Crystal  Case  Theory  Remark  Stable charge state for E_F at the electrode Fermi level [e]  Number of electrons transferred from the defect to the electrode (Bader)  Shortest bond distance from the H atom, to a neighboring Hf [Å]  Atoms-in-molecules (AIM) net charge on the hydrogen atom [e]
H on O's site in a stack of monoclinic HfO2(010) between TiN(001) electrodes  in monoclinic HfO2, 9.9 Å from the outermost electrode layer at interface 1, site with 3 Hf nearest neighbours, areal density 9.4×10¹³ cm⁻²  HSE06  one site in one model  1  0.46  2.1  -0.64